DFT results

[PET-MAD-S 1.6 (machine-learned potential)] GeSi11 (space group P3m1): average volume per atom = 20.4 Å³ per atom
[r²SCAN] HfSn2O6 (space group P-31m), -1.2% [0001] uniaxial strain: lowest optical phonon frequency at Γ (imaginary shown as negative) = 103.5 cm-1, relative permittivity εr (electronic contribution, averaged over directions) = 4.215, static refractive index n(0) averaged over directions = 2.053, signed birefringence (nε − nω) = -0.081
[PBEsol] TiCuB (space group Cmcm), -2.25% (001) biaxial strain, out-of-plane dimension fixed (remark: without LO-TO splitting): highest Γ-point phonon frequency = 884 cm-1
[HSE06] Zr4PdAg (space group I422): lowest optical phonon frequency at Γ (imaginary shown as negative) = 100.1 cm-1
[PBEsol] WMo2 (space group P4/mmm): electron-phonon resistivity at 300 K = 6.1 μΩ cm
[SCAN+rVV10] Au2In2BiSb (space group P-4m2), biaxially strained by +3% in the (001) plane: average DOS within approximately ±0.2 eV of the Fermi level = 0.321 states/eV per atom, mean in-plane stress σ∥ (positive = tensile) = 2.897 GPa
[r²SCAN] Sr2SiF8 (space group C2/m), +2% uniaxial strain along [001]: lowest optical phonon frequency at Γ (imaginary shown as negative) = 76.12 cm-1
[PBEsol] BeCd2Se3 (space group P3m1) (remark: doubtful): relative permittivity εr (electronic contribution, averaged over directions) = 7.348, static refractive index n(0) averaged over directions = 2.711
[PBEsol] Ta4NbWC3 (space group P3m1) (remark: doubtful: the k-mesh, or the interpolation on it, may be too coarse): average DOS within approximately ±0.2 eV of the Fermi level = 0.322 states/eV per atom
[optPBE-vdW] K4H4TeSSe2 (space group Cm): average volume per atom = 26.9 Å³ per atom
[AM05] Hf3TiS8 (space group C2/m) (remark: doubtful: the gap is so narrow that the bands may be crossed or inverted): calculated band-gap energy = 0.05 eV
[PBEsol] ordered In0.25Al0.75As (space group P-43m), -0.8% [001] uniaxial strain: average volume per atom = 24.0 Å³ per atom
[r²SCAN] Ga4B2As3Sb3 (space group P3m1), +1.5% biaxial strain in the (0001) plane, other dimensions held: total energy per atom referenced to zero strain = 4.758 meV/atom, mean in-plane stress σ∥ (positive = tensile) = 2.188 GPa
[PBEsol] Ga5As4Sb (space group Imm2): compression modulus = 64 GPa
[vdW-DF2] Hf2ZnGa3 (space group R-3m): average DOS within approximately ±0.2 eV of the Fermi level = 0.476 states/eV per atom
[LDA] Pt5Pd (space group Cmmm): average DOS within approximately ±0.2 eV of the Fermi level = 1.822 states/eV per atom